Compound & Symmetry & System & Method & Remark & Result \\
\hline
KBr (100) (Fm$\bar{3}$m) deposited on Li$_{2}$CN$_{2}$ (101) (I4/mmm) & - & - & r2SCAN+rVV10 & - & work of separation 0.371 J/m²; shortest distance across 2.60 Å; interface dipole -0.144 eV \\
P63/mmc Ti2AlN(0001) on P-3m1 La2O3(0001) & - & - & r2SCAN+rVV10 with HSE06 band edges & this method failed a lab check: a barrier's change between two metals on one substrate & electron barrier 0.752 eV; hole barrier 4.52 eV \\
AgAlTe$_{2}$ (103) (I$\bar{4}$2d) deposited on WSe$_{2}$ (0001) (P6$_{3}$/mmc) & - & - & r2SCAN+rVV10 & - & work of separation 0.202 J/m²; shortest distance across 2.88 Å; interface dipole 0.441 eV \\
P-3m1 PtSe2(0001) on Fm-3m Li2Se(111), fit 2 & - & - & r2SCAN+rVV10 & this method failed a lab check: work of separation & work of separation 0.305 J/m² \\
SnNiHf$_{10}$Sb$_{4}$(112) slab & #97 & no spin & r2SCAN meta-GGA & - & surface energy 1.66 J/m2 \\
WC-type VN & P-6m2 & partner: Ni(111), face: (1 0 0) & r2SCAN meta-GGA & - & work of adhesion to Ni(111) by r2SCAN 4.72 J/m²; wetting ratio with Ni(111) by r2SCAN 1.11 \\
As$_{2}$Te$_{3}$ (100) (C2/m) covered by PrMg (100) (Pm$\bar{3}$m) & - & - & r2SCAN+rVV10 with HSE06 band edges & this method failed a lab check: a barrier's change between two metals on one substrate; 4f levels left out & electron barrier 0.499 eV; hole barrier 0.166 eV \\
MnGa (001) (P4/mmm) deposited on CaS (100) (Fm$\bar{3}$m) & - & - & r2SCAN+rVV10 & this method failed a lab check: work of separation & work of separation 0.741 J/m² \\
NaF (100) (Fm$\bar{3}$m)/MgSiN$_{2}$ (010) (Pna2$_{1}$) interface, lattice match 2 & - & - & r2SCAN+rVV10 with HSE06 band edges & - & valence offset (film less substrate) -3.48 eV; conduction offset (film less substrate) -0.232 eV \\
Pt (100) (Fm$\bar{3}$m) deposited on ThGe (100) (Fm$\bar{3}$m) & - & - & r2SCAN+rVV10 & - & work of separation 4.31 J/m²; shortest distance across 2.53 Å; contact potential 1.98 eV \\
Sc6In2O & Fm-3m & - & r2SCAN+rVV10 & - & work of adhesion to Mg(0001) by r2SCAN+rVV10 1.93 J/m²; wetting ratio with Mg(0001) by r2SCAN+rVV10 1.36 \\
AlCa on amorphous ZrO2 & - & - & r2SCAN with HSE06 band edges & a learned potential made the glass; doubtful & hole barrier 4.34 eV \\
Fm-3m BaS(100) on I4/mmm Ca4P2O(001) & - & - & r2SCAN+rVV10 & - & work of separation 1.24 J/m²; shortest distance across 2.79 Å; interface dipole -0.391 eV \\
Fm-3m Al(110) on Pnma CsPbBr3(010) & - & - & r2SCAN+rVV10 & - & shortest distance across 2.47 Å; interface dipole -0.607 eV \\
In$_{0.4375}$Ga$_{0.5625}$As/In$_{0.9375}$Ga$_{0.0625}$As$_{0.0625}$P$_{0.9375}$ heterostructure, (001) orientation, at the in-plane lattice constant of In$_{0.375}$Ga$_{0.625}$As & - & - & HSE06+SOC & - & electron barrier from the first layer into the second 0.232 eV; hole barrier from the first layer into the second 0.383 eV; calculated first layer's gap 0.723 eV; calculated second layer's gap 1.34 eV \\
Im-3m Mo(110) on P63mc BeO(11-20) & - & - & r2SCAN+rVV10 & this method failed a lab check: work of separation & work of separation 1.19 J/m² \\
PtCoO$_{2}$ (01$\bar{1}$2) (R$\bar{3}$m) deposited on CdTe (110) (F$\bar{4}$3m) & - & - & r2SCAN+rVV10 & - & shortest distance across 2.45 Å; interface dipole 0.487 eV \\
ZrW$_{2}$ (110) (Fd$\bar{3}$m) deposited on ZnS (110) (F$\bar{4}$3m) & - & - & r2SCAN+rVV10 & this method failed a lab check: work of separation & work of separation 2.74 J/m² \\
Sr (10$\bar{1}$0) (P6$_{3}$/mmc) deposited on BN (110) (F$\bar{4}$3m) & - & - & r2SCAN+rVV10 & - & shortest distance across 2.50 Å; interface dipole -1.30 eV \\
V (110)/LiTaO$_{3}$ (11$\bar{2}$0) (lithium niobate structure) interface & - & - & r2SCAN+rVV10 & - & spacing 1.28 Å \\
Ag$_{2}$F (10$\bar{1}$0) (P$\bar{3}$m1) deposited on InN (10$\bar{1}$0) (P6$_{3}$mc), lattice match 2 & - & - & r2SCAN+rVV10 & - & shortest distance across 2.11 Å; interface dipole 0.383 eV \\
Mn$_{3}$MgTbCa$_{2}$As$_{3}$O$_{3}$ & #129 & - & r2SCAN meta-GGA & 4f moments left out & largest atomic moment 3.81 μB; magnetisation 0.00 T; lead of parallel spins over the best other order -520 meV per magnetic atom \\
SnS$_{2}$ (0001) (P$\bar{3}$m1) deposited on In$_{4}$Sn$_{3}$O$_{12}$ (01$\bar{1}$) (P$\bar{1}$) & - & - & r2SCAN+rVV10 & - & work of separation 0.456 J/m²; shortest distance across 3.02 Å; interface dipole -0.543 eV \\
Cmcm ScGe(010) on Pnma NiGe(001), fit 3 & - & - & r2SCAN+rVV10 & - & work of separation 2.02 J/m²; shortest distance across 2.46 Å; contact potential -1.65 eV \\